{"compound": "Mg3NiO4", "space_group": "No. 139", "method": "r²SCAN+U+rVV10", "maximum local magnetic moment [μB]": 1.65, "saturation magnetic polarisation Js [T]": 0.00, "magnetic energy difference ΔE = E_other − EFM (lowest-energy other order) [meV per magnetic atom]": -118}
{"compound": "Ca3N", "space_group": "No. 164", "method": "r2SCAN", "electrical resistivity at 300 K [μΩ·cm]": 8.6}
{"compound": "RuIr2O6", "space_group": "No. 136", "method": "r2SCAN", "crystallographic density Dx [g/cc]": 10.16, "energy relative to the most stable decomposition products [meV per atom]": -2, "E_coh [eV atom⁻¹]": 5.22, "electronic density of states at the Fermi level N(EF) [per eV per atom]": 0.36}
{"compound": "(102) Zr6ON2 surface", "space_group": "No. 58", "method": "r2SCAN", "surface energy per unit area [J/m^2]": 2.02}
{"compound": "Tl2Pb2O3", "space_group": "No. 14", "system": "temperature: 300", "method": "Boltzmann equation in PET-MAD, on a structure that the potential relaxed and DFT didn't", "Tr(κL)/3 at 300 K (BTE, ML interatomic potential) [W m-1 K-1]": 0.62, "κL along the highest-κL direction (BTE, MLIP, 300 K) [W m-1 K-1]": 0.86, "smallest eigenvalue of κ_lat (ML potential, phonon BTE, T = 300 K) [W m-1 K-1]": 0.39, "κL anisotropy (max/min) at 300 K from the phonon BTE with an ML potential": 2.21, "orientation-averaged phonon thermal conductivity at 300 K excluding phonon-isotope scattering (BTE with MLIP force constants) [W m-1 K-1]": 0.62, "mode-averaged relative phonon linewidth ⟨Γ/ω⟩ (MLFF + BTE, 300 K) [%]": 7.86}
{"compound": "KBa3Ti2Nb2O12", "space_group": "No. 115", "method": "G0W0@r²SCAN", "G0W0 band narrowing at the Fermi level (r2SCAN starting point) [%]": 3, "width of the occupied bands in r²SCAN-based single-shot GW [eV]": 0.34, "quasiparticle renormalization factor Z at EF from G₀W₀ on top of r²SCAN": 0.59}
{"compound": "(0001) Ni3AlTe2 surface", "space_group": "No. 194", "system": "non-spin-polarized", "method": "r²SCAN+rVV10", "workfunction [eV]": 4.40}
{"compound": "YbMg5Pd", "space_group": "No. 63", "method": "r2SCAN", "formation energy [eV atom⁻¹]": -0.30}
{"compound": "Se2S", "space_group": "No. 5", "method": "HSE06", "theoretical smallest direct band-gap energy Eg,dir [eV]": 2.56}
{"compound": "PtSi2", "space_group": "Fm-3m", "method": "r2SCAN", "mean atomic volume [Å³/atom]": 16.0}
{"compound": "NaAgGeS3", "space_group": "Cc", "method": "r2SCAN", "shear modulus G [GPa]": 10, "E [GPa]": 28}
{"compound": "Ba4Zr3O10", "space_group": "No. 139", "method": "r2SCAN", "r2SCAN high-frequency relative permittivity": 4.32}
{"compound": "Hf2ZrO3", "space_group": "P-62m", "method": "r2SCAN", "compression modulus [GPa]": 222}
{"compound": "SnSi2O6", "space_group": "C2/c", "method": "G0W0 with spin-orbit coupling", "theoretical energy gap [eV]": 6.70}
{"compound": "ordered BeSe0.5S0.5", "space_group": "No. 115", "method": "r²SCAN+rVV10", "net magnetic moment μ [Bohr magnetons per atom]": 0.00}
{"compound": "(331) Sc2ZnAl surface", "space_group": "No. 225", "method": "r²SCAN+rVV10", "surface energy per unit area [J/m^2]": 1.71}
{"compound": "NiCr2GeO6", "space_group": "No. 146", "system": "temperature: 300", "method": "r²SCAN+U", "four-phonon scattering fraction for heat-carrying modes at 300 K from the Boltzmann transport equation with r2SCAN+U [%]": 2.1, "MFP above which phonons contribute half of κL at 300 K from the Boltzmann transport equation with r²SCAN+U [nm]": 92.2}
{"compound": "sodium metathioantimonite (NaSbS2)", "space_group": "No. 166", "method": "r2SCAN", "shear modulus G [GPa]": 29, "E [GPa]": 73}
{"compound": "MgPt2Be2", "space_group": "No. 127", "method": "r2SCAN", "crystallographic density Dx [g/cc]": 11.50, "energy relative to the most stable decomposition products [meV per atom]": -31, "E_coh [eV atom⁻¹]": 4.92, "electronic density of states at the Fermi level N(EF) [per eV per atom]": 0.21}
{"compound": "Gd3PSe3", "space_group": "No. 221", "method": "HSE06", "theoretical energy gap [eV]": 0.71}
{"compound": "LiBr", "space_group": "P63/mmc", "method": "r2SCAN", "shear modulus G [GPa]": 17, "E [GPa]": 42, "observed": "LiBr (NaCl structure, Fm-3m): Young's modulus 37.67 GPa (polycrystal, 298 K, Voigt-Reuss-Hill average of single-crystal constants, from single-crystal elastic constants); LiBr (rock salt, Fm-3m): shear modulus 15.06 GPa (295 K, Hill average of single-crystal elastic constants, ultrasonic pulse)"}
{"compound": "ScSbS3", "space_group": "No. 33", "system": "gap: HSE06, wavelength: 1310, height: 262", "method": "r²SCAN with the gap of HSE06, with independent particles", "largest principal refractive index at 1310 nm": 3.10}
{"compound": "CuNi8F24", "space_group": "No. 47", "method": "r2SCAN", "mean atomic volume [Å³/atom]": 11.4}
{"compound": "Ge2SbAsSe2", "space_group": "No. 156", "method": "r²SCAN+rVV10", "mean atomic volume [Å³/atom]": 24.3}